Computed values

compound; space group; theory; result
Y3FeZn; C2/m; DFT-r2SCAN; "Y 4d electron count per atom (filled states) 2.2; Y 4d-band center vs. E_F (occupied states) -1.42 eV; Fe 3d electron count per atom (filled states) 6.8; Fe 3d-band center vs. E_F (occupied states) -2.47 eV; Zn 3d electron count per atom (filled states) 9.9; Zn 3d-band center vs. E_F (occupied states) -7.23 eV"
La3Sc2Mg3; Immm; DFT-r2SCAN; "La 5d electron count per atom (filled states) 2.8; La 5d-band center vs. E_F (occupied states) -1.11 eV; La 4f electron count per atom (filled states) 0.1; La 4f-band center vs. E_F (occupied states) -0.60 eV; Sc 3d electron count per atom (filled states) 1.8; Sc 3d-band center vs. E_F (occupied states) -0.79 eV"
Ag2GeSiSe4; Pmn2_1; r²SCAN+rVV10; "Ag 4d electron count per atom (filled states) 9.9; occupied Ag 4d band centre relative to the VBM -3.34 eV; Ge 4s electron count per atom (filled states) 1.8; occupied Ge 4s band centre relative to the VBM -7.00 eV; Ge 4p electron count per atom (filled states) 2.0; Si 3p electron count per atom (filled states) 2.3"
RhPtZnIn; F-43m; DFT-r2SCAN; "In 5s electron count per atom (filled states) 1.2; In 5s-band center vs. E_F (occupied states) -7.19 eV; In 5p electron count per atom (filled states) 2.4; In 5p-band center vs. E_F (occupied states) -4.47 eV"
C20H10Cl6O2; P-1; r²SCAN+rVV10; "C 2p electron count per atom (filled states) 2.6; occupied C 2p band centre relative to the VBM -4.90 eV; H 1s electron count per atom (filled states) 0.7; occupied H 1s band centre relative to the VBM -5.60 eV; O 2p electron count per atom (filled states) 4.5; occupied O 2p band centre relative to the VBM -3.96 eV"
Sr2Ag4Al3; Fmmm; DFT-r2SCAN; "Ag 4d electron count per atom (filled states) 9.8; Ag 4d-band center vs. E_F (occupied states) -5.12 eV; Al 3p electron count per atom (filled states) 2.6; Al 3p-band center vs. E_F (occupied states) -2.95 eV"
ScZrNi10; Pmmm; DFT-r2SCAN; "Sc 3d electron count per atom (filled states) 1.9; Sc 3d-band center vs. E_F (occupied states) -2.48 eV; Zr 4d electron count per atom (filled states) 3.1; Zr 4d-band center vs. E_F (occupied states) -2.89 eV; Ni 3d electron count per atom (filled states) 8.8; Ni 3d-band center vs. E_F (occupied states) -2.15 eV"
Sr2Zn7Si; P-4m2; DFT-r2SCAN; "Zn 3d electron count per atom (filled states) 10; Zn 3d-band center vs. E_F (occupied states) -7.44 eV; Si 3p electron count per atom (filled states) 4.0; Si 3p-band center vs. E_F (occupied states) -2.91 eV"